DFT results

According to SevenNet-0+D3(BJ) (machine-learned potential), Cs2CaMgAg2S4 (C222) has a shear modulus (Hill average) of 10.41 GPa, a Young's modulus (Hill average) of 27.34 GPa, a Poisson's ratio (Hill average) of 0.314, a longitudinal speed of sound in a polycrystal of 3.107 km/s, a transverse speed of sound in a polycrystal of 1.619 km/s and an elastic Debye temperature of 177.2 K.
According to PET-OMat-S (machine-learned potential), ZnYGaSe2Te2 (C2) has a shear modulus (Hill average) of 16.30 GPa, a Young's modulus (Hill average) of 41.47 GPa, a Poisson's ratio (Hill average) of 0.272, a longitudinal speed of sound in a polycrystal of 3.215 km/s, a transverse speed of sound in a polycrystal of 1.800 km/s and an elastic Debye temperature of 191.9 K.